Simulation summary

Task: estimate the r²SCAN result for In<sub>2</sub>La<sub>6</sub>NiRh (P-1).
Answer: elastic constant C<sub>45</sub> -2.1 GPa, elastic constant C<sub>46</sub> -2.8 GPa and elastic constant C<sub>56</sub> 0.9 GPa

Q: What does r²SCAN give for Hf3MoMn8 (P1)?
A: The molybdenum electric field gradient (V<sub>zz</sub>) is -2.29 ×10²¹ V/m², the EFG asymmetry (Mo) is 0.87, the Mo quadrupolar coupling constant C<sub>Q</sub> (absolute value) is 1.22 MHz and the max. NQR freq. (Mo) is 0.329 MHz.